DFT results

Crystal; Symmetry; Theory; Result
B6C; R-3m, No. 166; DFT-r2SCAN; "mean Bader basin volume (B) 6.7 Å³; mean Bader basin volume (C) 14.0 Å³"
FeAgZn6; P4/mmm, No. 123; DFT-r2SCAN; volume 14 Å³ per atom
BiAlIrO6; P-31c; DFT-r2SCAN; net moment 0.0 μB per atom
Gd3BiO4Br4; Amm2, No. 38; r2SCAN+rVV10; "mean Bader charge (Gd) 2.11 e; mean Bader charge (Bi) 1.89 e; mean Bader charge (O) -1.33 e; mean Bader charge (Br) -0.73 e"
La6Ru3Te; P2_1/m, No. 11; DFT-r2SCAN; energy of formation -0.6 eV per atom
La2ScRh3Sb4; P-4m2; DFT-r2SCAN; resistivity times mean free path along worst axis 76.2 ×10⁻¹⁶ Ω m²
Ca2MgAg3Ga4; P-4m2, No. 115; DFT-r2SCAN; "reflectance (450 nm) 50 %; reflectance (550 nm) 69 %; reflectance (633 nm) 81 %; reflectance (650 nm) 81 %"
Ga2Se5; C2/m, No. 12; r2SCAN+rVV10; "hole density of states mass 1.1 m_e; effective density of valence states at 300 K 2.8e+19 per cm³; distance to the next valence band 0.35 eV"
CuCd2F6; P4_2/mnm, No. 136; r2SCAN+U; volume 14 Å³ per atom
ZnPtSbO6; P-31c; DFT-r2SCAN; "elastic constant (C11) 302 GPa; elastic constant (C12) 152 GPa; elastic constant (C13) 95.8 GPa; elastic constant (C33) 161 GPa; elastic constant (C44) 45.0 GPa; elastic constant (C15) -22.9 GPa"
Sr3LaMn2W2O12; P2_1, No. 4; r2SCAN+U; "mean Bader charge (Sr) 1.63 e; mean Bader charge (La) 2.16 e; mean Bader charge (Mn) 1.56 e; mean Bader charge (W) 2.99 e; mean Bader charge (O) -1.34 e"
C18H6F10; P-1, No. 2; r2SCAN+rVV10; mean electron mass 2.70 electron masses